DFT results

## Cu6CoPt (space group P4/mmm, tetragonal), +2.4% biaxial strain parallel to (001)
PET-OMat-S (machine-learned potential) results
strain energy: 4.047 meV per atom
avg. in-plane stress (+ = tension): 1.982 GPa

## Co2LaB2 (space group I4/mmm, tetragonal), [001] axis strained by +3%, remaining dimensions unchanged
PET-MAD-S 1.6 (machine-learned potential) results
strain energy: 7.627 meV per atom
axial stress under uniaxial loading (tensile positive): 6.029 GPa

## calcium ferrite-type CaAl2O4, -1.5% biaxial strain parallel to (001)
rigid-ion Morse (force field) results
strain energy: 5.081 meV per atom
avg. in-plane stress (+ = tension): -5.923 GPa

## NiNb5 (space group Cmmm, orthorhombic), uniaxially strained by +1% along [001]
MACE-MPA-0 (machine-learned potential) results
strain energy: 0.782 meV per atom
axial stress under uniaxial loading (tensile positive): 1.463 GPa

## ZnNiCoZr (space group F222, orthorhombic), +3% biaxial strain parallel to (110)
PET-OMat-S (machine-learned potential) results
remark: doubtful: it relaxed to a cell whose proportions differ from the given one's by over 8%
strain energy: 8.503 meV per atom
avg. in-plane stress (+ = tension): 3.724 GPa

## zinc-blende beryllium telluride, strained +4.5% in shear between [110] and [001]
DFT (PBEsol) results
strain energy: 7.087 meV per atom
tangential stress: 2.287 GPa

## Ni4Fe3Co (space group P4/mmm, tetragonal), strained +1.5% in shear between [100] and [001]
EAM (force field) results
strain energy: 0.832 meV per atom
tangential stress: 1.599 GPa

## MoReVNbB4 (space group Amm2, orthorhombic), -0.5% biaxial strain parallel to (100)
PET-OMAD-S (machine-learned potential) results
strain energy: 0.790 meV per atom
avg. in-plane stress (+ = tension): -2.521 GPa

## Al2CuNiRu2 (space group P4mm, tetragonal), uniaxially strained by -0.5% along [100]
MACE-MPA-0 (machine-learned potential) results
strain energy: 0.165 meV per atom
axial stress under uniaxial loading (tensile positive): -0.814 GPa

## CuAl2-type iron digermanide, uniaxially strained by +2% along [100]
MACE-MPA-0 (machine-learned potential) results
strain energy: 2.906 meV per atom
axial stress under uniaxial loading (tensile positive): 3.186 GPa

## V4TiC5 (space group R-3m), +2% biaxial strain in the (0001) plane, other dimensions held
r2SCAN meta-GGA results
remark: doubtful
strain energy: 16.59 meV per atom

## A15 Cr3Ge, uniaxially strained by -0.5% along [111]
MACE-MPA-0 (machine-learned potential) results
strain energy: 0.287 meV per atom
axial stress under uniaxial loading (tensile positive): -1.529 GPa

## Sc2CF2 (space group R-3m, rhombohedral), strained +0.75% in shear between [11-20] and [0001]
rev-vdW-DF2 results
strain energy: 0.027 meV per atom
tangential stress: 0.080 GPa

## lithium azide (LiN3) (space group R-3m, rhombohedral), strained +1.12% in shear between [0001] and [1-100]
DFT-LDA results
strain energy: -0.115 meV per atom
tangential stress: -0.321 GPa

## Fe3CrLi4O8 (space group P2/m, monoclinic), -1.6% biaxial strain parallel to (001)
rigid-ion Morse (force field) results
strain energy: 5.771 meV per atom
avg. in-plane stress (+ = tension): -6.873 GPa

## fergusonite yttrium niobate (space group C2/c, monoclinic), strained +3.38% in shear between [100] and [010]
PET-MAD-S 1.6 (machine-learned potential) results
strain energy: 2.501 meV per atom
tangential stress: 1.893 GPa

## NiPd3Fe3Mn (space group Pmm2, orthorhombic), +0.8% biaxial strain parallel to (001)
SevenNet-l3i5 (machine-learned potential) results
strain energy: 1.466 meV per atom
avg. in-plane stress (+ = tension): 2.267 GPa

## CdZnSe2 (space group P3m1), -3.6% biaxial strain in the (0001) plane
r2SCAN meta-GGA results
strain energy: 22.43 meV per atom
avg. in-plane stress (+ = tension): -3.932 GPa

## Sn2LaKO6 (space group P4/mmm, tetragonal), uniaxially strained by +2.4% along [100]
DFT (PBEsol) results
strain energy: 5.473 meV per atom
axial stress under uniaxial loading (tensile positive): 5.535 GPa

## Ni2Pt5 (space group I4/mmm, tetragonal), uniaxially strained by +1% along [110]
MACE-MPA-0 (machine-learned potential) results
strain energy: 0.630 meV per atom
axial stress under uniaxial loading (tensile positive): 1.411 GPa

## MnAlB (space group C2/m), +3.6% biaxial strain in the (001) plane, other dimensions held
r2SCAN meta-GGA results
strain energy: 36.25 meV per atom
avg. in-plane stress (+ = tension): 14.30 GPa

## MgCaSr2Cl8 (space group Cmmm, orthorhombic), +1% biaxial strain parallel to (100)
r2SCAN meta-GGA results
strain energy: 0.995 meV per atom
avg. in-plane stress (+ = tension): 0.705 GPa

## Pb3Ca (space group Pm-3m, cubic), -3% biaxial strain parallel to (001)
DFT (PBEsol) results
strain energy: 9.136 meV per atom
avg. in-plane stress (+ = tension): -1.769 GPa

## stannite Cu2ZnSiTe4 (space group I-42m), +1.5% uniaxial strain along [110]
r2SCAN meta-GGA results
strain energy: 1.431 meV per atom
axial stress under uniaxial loading (tensile positive): 1.071 GPa